Computed values

- Nb2N3 (Pnma): DFT (r2SCAN) E_form -1.13 eV/atom
- Ni6MgAs3P (P-6m2): r²SCAN-L (remark: doubtful: it includes the strain energy of another functional's geometry) E_form -0.33 eV/atom
- SrSm2Al2O7 (I4/mmm): DFT (PBEsol) E_form -3.16 eV/atom
- Be3MgGe4P8 (C2): hybrid DFT (HSE06) E_form -0.31 eV/atom
- GaAl3Rh8Fe2Ag2 (I4/mmm): PET-OMat-S (machine-learned potential) E_form -0.42 eV/atom
- Al4AgNi7Ti4 (P-43m): vdW-DF2 E_form -0.52 eV/atom
- Pd3Ti3Ge2Si (P-62m): SevenNet-l3i5 (machine-learned potential) E_form -0.74 eV/atom
- CoPTe (Pca21): mBEEF (remark: doubtful: it includes the strain energy of another functional's geometry) E_form -0.31 eV/atom
- Fe2PdNi (I4/mmm): MACE-MPA-0 (machine-learned potential) E_form -0.03 eV/atom
- In3Ag7 (C2/m): GAM E_form -0.05 eV/atom
- In4ScY2La (R-3m): DFT-LDA (remark: doubtful: it includes the strain energy of another functional's geometry) E_form -0.51 eV/atom
- Rh6Al6SiGe2 (R-3): DFT (PBEsol) E_form -0.74 eV/atom